Simulation summary

According to r2SCAN+rVV10, a ferroelectric Pca2_1 Hf0.5Zr0.5O2(001) film sandwiched between W(110) electrodes under short-circuit conditions (8 cation planes thick, ordered alloy, bcc W strained to fit the film, abrupt single-domain model, polarization counted from cubic fluorite, with 1/2 O added and 1/2 H added for each outermost cation at its top interface, polarized toward the top interface) (remark: not checked against measurements) has a shift of the top interface's electron barrier from the stoichiometric interface's of -0.28 eV.

According to TASK on r2SCAN+rVV10 geometries, a shorted capacitor of polar (Pca21) Hf0.5Zr0.5O2 (001) between Mo(110) electrodes (8 cation planes thick, ordered alloy, bcc Mo strained to fit the film, abrupt single-domain model, polarization counted from cubic fluorite, with Ti in place of all the outermost cations at its top interface, polarized away from the top interface) (remark: not checked against measurements) has a shift of the top interface's electron barrier from the stoichiometric interface's of -0.35 eV.

At the r2SCAN+rVV10 level, a ferroelectric Pca2_1 Hf0.5Zr0.5O2(111) film sandwiched between Ru(0001) electrodes under short-circuit conditions (6 cation planes thick, ordered alloy, hcp Ru strained to fit the film, abrupt single-domain model, polarization counted from cubic fluorite, with 1/4 O removed for each outermost cation at its top interface, polarized toward the top interface) (remark: not checked against measurements) shows a shift of the top interface's electron barrier from the stoichiometric interface's of -0.16 eV.